Simulation summary

[ωB97M-V//ωB97X-D3(BJ)] the gas-phase dissociative electron attachment e⁻ + Se(CF3)Cl → SeCl + CF3⁻ (remark: not checked against measurements): 0 K thermochemical limit for the reaction = 0.70 eV
[ωB97M-V//ωB97X-D3(BJ)] gas-phase dissociative ionization e⁻ + As(vinyl) → As + C2H3⁺ + 2 e⁻ (remark: not checked against measurements): 0 K thermochemical limit for the reaction = 11.33 eV
[ωB97M-V//ωB97X-D3(BJ)] WF2Cl2⁻ + Cl dissociation channel of electron attachment to an isolated WF2Cl3 molecule (remark: not checked against measurements): 0 K thermochemical limit for the reaction = 0.66 eV
[CCSD(T)//ωB97X-D3(BJ)] the gas-phase dissociative ionization e⁻ + RuO2(OH) → RuO(OH)⁺ + O + 2 e⁻ (remark: not checked against measurements; some of this molecule's thresholds have a large triples correction): 0 K thermochemical limit for the reaction = 13.23 eV